{"compound": "W(110) (clean surface)", "system": "reaction Ru(EtCp)(NC4H4) → Ru(EtCp)* + NC4H4* (Ru(EtCp)(NC4H4) = (ethylcyclopentadienyl)(pyrrolyl)ruthenium), 1.13 nm² of surface per supercell", "method": "rev-vdW-DF2//r2SCAN+rVV10", "remark": "r2SCAN+rVV10 missed its lab check on barriers; a higher saddle may lie on the way", "transition-state level, with the zero of energy at the separated reactants [eV]": -3.77}